{"compound": "ScPO4 (scandium phosphate)", "space_group": "P2/c", "method": "DFT-PBEsol", "K_0 [GPa]": 204}
{"compound": "LaAgCuZn3", "space_group": "P-6m2", "method": "PET-MAD-S 1.6 (machine-learned potential)", "K_0 [GPa]": 85}
{"compound": "Y6PO12", "space_group": "R-3", "method": "DFT-PBEsol", "K_0 [GPa]": 144}
{"compound": "Ga2MoWO8F2", "space_group": "P-4m2", "method": "DFT-PBEsol", "K_0 [GPa]": 101}